Al8SbAs7 (F-43m) by r²SCAN+rVV10 → density ρ 3.81 g/cm³, formation energy with respect to competing phases 20 meV atom⁻¹, atomisation energy per atom 3.93 eV per atom
tetragonal BaLa₂Mn₆Si₆ (I4/mmm, #139) by r²SCAN → density ρ 5.18 g/cm³, formation energy with respect to competing phases 11 meV atom⁻¹, atomisation energy per atom 4.37 eV per atom, Fermi-level density of states 0.38 per eV per atom
tetragonal NbNi₉Sn₂ (P4/mmm, #123) by r²SCAN → density ρ 9.60 g/cm³, formation energy with respect to competing phases 1 meV atom⁻¹, atomisation energy per atom 4.75 eV per atom, Fermi-level density of states 0.35 per eV per atom
tetragonal CuInMg₂S₄ (I4̄2m, #121) by r²SCAN+rVV10 → density ρ 3.40 g/cm³, formation energy with respect to competing phases 44 meV atom⁻¹, atomisation energy per atom 3.96 eV per atom
trigonal K₃O₆Te₂Tl (P3̄, #147) by r²SCAN → density ρ 4.55 g/cm³, formation energy with respect to competing phases 24 meV atom⁻¹, atomisation energy per atom 3.64 eV per atom
trigonal NbTa₂ (P3̄m1, #164) by r²SCAN → density ρ 13.95 g/cm³, formation energy with respect to competing phases 0 meV atom⁻¹, atomisation energy per atom 7.46 eV per atom, Fermi-level density of states 1.19 per eV per atom
monoclinic arsenic selenide (P2₁/c, #14) by r²SCAN+rVV10 → density ρ 4.91 g/cm³, formation energy with respect to competing phases -34 meV atom⁻¹, atomisation energy per atom 2.97 eV per atom [lab value: density = 4.85 g/cm³ (monoclinic, single crystal, 293 K); As2Se3 (phase not stated): cohesive energy = 2.93 eV per atom (heats of formation)]
barite-type barium chromate by r²SCAN → density ρ 4.55 g/cm³, formation energy with respect to competing phases -177 meV atom⁻¹, atomisation energy per atom 5.40 eV per atom [lab value: density = 4.5 g/cm³ (288 K, printed as specific gravity)]
orthorhombic K₂SnTe₃ (Cmce, #64) by r²SCAN+rVV10 → density ρ 4.48 g/cm³, formation energy with respect to competing phases -17 meV atom⁻¹, atomisation energy per atom 2.96 eV per atom
monoclinic AlK₃Te₃ (P2₁/c, #14) by r²SCAN+rVV10 → density ρ 3.39 g/cm³, formation energy with respect to competing phases -52 meV atom⁻¹, atomisation energy per atom 3.12 eV per atom
tetragonal ordered Ga₀.₂₅Al₀.₇₅Sb (I4̄2m, #121) by r²SCAN+rVV10 → density ρ 4.56 g/cm³, formation energy with respect to competing phases 2 meV atom⁻¹, atomisation energy per atom 3.41 eV per atom
thortveitite-type cobalt pyroarsenate by r²SCAN → density ρ 4.85 g/cm³, formation energy with respect to competing phases 46 meV atom⁻¹, atomisation energy per atom 4.47 eV per atom
cubic Bi₄Nd₃Ni₃ (I4̄3d, #220) by r²SCAN → density ρ 10.09 g/cm³, formation energy with respect to competing phases 70 meV atom⁻¹, Fermi-level density of states 0.71 per eV per atom
BaSm2Mo4O16 (C2/c) by HSE06 → density ρ 5.34 g/cm³
orthorhombic GdPtY (Pnma, #62) by r²SCAN+rVV10 → density ρ 9.76 g/cm³, formation energy with respect to competing phases 2 meV atom⁻¹, atomisation energy per atom 5.86 eV per atom, Fermi-level density of states 0.72 per eV per atom
rhombohedral C₃Cr₂Ta₂ (R3̄m, #166) by PBEsol → density ρ 11.29 g/cm³, formation energy with respect to competing phases 92 meV atom⁻¹, Fermi-level density of states 0.49 per eV per atom
orthorhombic Ge₂O₆Zr (Pbcn, #60) by r²SCAN → density ρ 6.18 g/cm³, formation energy with respect to competing phases 34 meV atom⁻¹, atomisation energy per atom 5.83 eV per atom
akimotoite (magnesium metasilicate) (R3̄, #148) by r²SCAN → density ρ 3.80 g/cm³, formation energy with respect to competing phases 109 meV atom⁻¹, atomisation energy per atom 5.94 eV per atom [lab value: density = 3.81 g/cm³ (ilmenite)]
monoclinic BiIn₃S₆ (P2₁/m, #11) by r²SCAN+rVV10 → density ρ 5.37 g/cm³, formation energy with respect to competing phases 25 meV atom⁻¹, atomisation energy per atom 3.57 eV per atom
monoclinic cobalt metaborate (C2/c, #15) by r²SCAN+U → density ρ 4.35 g/cm³, formation energy with respect to competing phases 47 meV atom⁻¹
Hg2CdSe3 (Cc) by r²SCAN → density ρ 7.10 g/cm³, formation energy with respect to competing phases 8 meV atom⁻¹, atomisation energy per atom 2.02 eV per atom, Fermi-level density of states 0.00 per eV per atom
Ti2MoAu (P4/mmm) by r²SCAN → density ρ 9.93 g/cm³, formation energy with respect to competing phases -35 meV atom⁻¹, atomisation energy per atom 4.96 eV per atom, Fermi-level density of states 0.79 per eV per atom
TaMo3B2C2 (Amm2) by r²SCAN → density ρ 10.15 g/cm³, formation energy with respect to competing phases 34 meV atom⁻¹, atomisation energy per atom 7.02 eV per atom, Fermi-level density of states 0.25 per eV per atom
Ag7MgCd4Ge4S16 (P1) by r²SCANh → density ρ 4.56 g/cm³, formation energy with respect to competing phases 54 meV atom⁻¹
ZrFe3 (P3m1) by r²SCAN → density ρ 7.51 g/cm³, formation energy with respect to competing phases 18 meV atom⁻¹, atomisation energy per atom 5.06 eV per atom, Fermi-level density of states 0.46 per eV per atom
chalcopyrite copper gallium selenide by r²SCAN+rVV10 → density ρ 5.62 g/cm³, formation energy with respect to competing phases -39 meV atom⁻¹, atomisation energy per atom 3.70 eV per atom [lab value: density = 5.56 g/cm³ (chalcopyrite), cohesive energy = 3.456 eV per atom (mass spectrometry)]
monoclinic calcium orthovanadate (C2/m, #12) by r²SCAN → density ρ 3.46 g/cm³, formation energy with respect to competing phases 0 meV atom⁻¹, atomisation energy per atom 6.02 eV per atom [lab value: Ca3V2O8 (II, trigonal, R3c): density = 3.177 g/cm³ (X-ray)]
Cu2AgSn (Fm-3m) by r²SCAN → density ρ 9.39 g/cm³, formation energy with respect to competing phases 100 meV atom⁻¹, atomisation energy per atom 3.38 eV per atom, Fermi-level density of states 0.21 per eV per atom
rhombohedral Ag₆BaSn₂ (R3̄m, #166) by r²SCAN+rVV10 → density ρ 8.11 g/cm³, formation energy with respect to competing phases 163 meV atom⁻¹, atomisation energy per atom 3.22 eV per atom, Fermi-level density of states 0.40 per eV per atom
tetragonal NiPrSb₂ (P4/nmm, #129) by r²SCAN → density ρ 7.67 g/cm³, formation energy with respect to competing phases 44 meV atom⁻¹, Fermi-level density of states 0.57 per eV per atom
tetragonal NaSe₄Sn₃ (I4/mmm, #139) by r²SCAN+rVV10 → density ρ 5.70 g/cm³, formation energy with respect to competing phases 19 meV atom⁻¹, atomisation energy per atom 3.43 eV per atom, Fermi-level density of states 0.35 per eV per atom
rhombohedral BTO (R3m, #160) by r²SCAN → density ρ 5.94 g/cm³, formation energy with respect to competing phases -41 meV atom⁻¹, atomisation energy per atom 6.46 eV per atom [lab value: BaTiO3 (P4mm): density = 6.02 g/cm³ (300 K)]